| Crystal | Symmetry | Method | Result |
|---|---|---|---|
| AcGaRuO6 | P-31c | r2SCAN meta-GGA | Ru–O nearest-neighbor distance 1.91 Å; Ga–O nearest-neighbor distance 1.97 Å; Ac–O nearest-neighbor distance 2.53 Å |
| orthorhombic Sr<sub>2</sub>MgHfS<sub>5</sub> | Cmc2<sub>1</sub> | r2SCAN meta-GGA | Mg–S nearest-neighbor distance 2.37 Å; Hf–S nearest-neighbor distance 2.48 Å; Sr–S nearest-neighbor distance 2.92 Å |